At the RPA, on RPBE's structures level, the (100) surface of AgTe3 [Im-3m] (sites: 1) shows an adsorption energy of OOH in the random phase approximation of 4.49 eV.